Calculated properties

We ran PET-OMat-S+D3(BJ) (machine-learned potential) on ZrRhP (F-43m) and found that its average volume per atom is 17.3 A^3/atom.

We ran DFT-LDA on tetragonal Sn3CdSe4 (P4/mmm, #123) (+1.5% shear deformation between [100] and [001]) and found that its D(E) averaged from about 0.2 eV below to about 0.2 eV above EF is 0.119 states/eV per atom.

When tetragonal Au2Hf (I4/mmm, #139) is calculated with r²SCAN+SOC, the D(E) averaged from about 0.2 eV below to about 0.2 eV above EF is 0.484 states/eV per atom.

We ran SCAN+rVV10 on tetragonal IrCaN (P42/mmc, #131) and found that its D(E) averaged from about 0.2 eV below to about 0.2 eV above EF is 0.381 states/eV per atom.

When hexagonal Zn4PdHf (P6/mmm, #191) is calculated with DFT (r2SCAN), the phonon resistivity ρph perpendicular to c at T = 300 K is 20.52 uOhm cm, the c-axis electron-phonon resistivity at 300 K is 14.42 uOhm cm, the electron-phonon mass enhancement parameter λ is 0.319 and the electronic mean free path at T = 300 K is 9.794 nm.

When RuNiPt2 (Fm-3m) (on the lattice of RuNiAl2) is calculated with DFT (PBEsol), the average nearest-neighbor distance is 2.529 angstrom and the average distance from the Pt site to its 8 nearest neighbors is 2.529 angstrom.

We ran hybrid DFT (HSE06) on tetragonal Cu2LiY3 (P4/mmm, #123) (using the Y3PdCu2 cell parameters) and found that its D(E) averaged from about 0.2 eV below to about 0.2 eV above EF is 0.489 states/eV per atom.

We ran WC on wurtzite MgTe (P63mc, #186) (-0.75% equibiaxial strain in (0001)) and found that its strain energy per atom is 0.793 meV atom⁻¹ and its average of the two in-plane principal stresses (tension taken as positive) is -0.442 GPa.